First-principles data

| crystal | space group | system | functional | wire-grid extinction ratio at 193 nm [dB] | wire-grid transmittance at 193 nm [%] |
|---|---|---|---|---|---|
| CaIn2S4 | Cccm | gap: HSE06, wavelength: 193, period: 100, width: 30, height: 150 | Meep, on r2SCAN with the gap of HSE06 | 31.8 | 25 |